- Rb2PbF6 (Fm-3m): r2SCAN+rVV10 mass per unit volume 5.01 g/cc, energy relative to competing phases 54 meV/atom, crystal binding energy relative to isolated atoms 3.75 eV atom⁻¹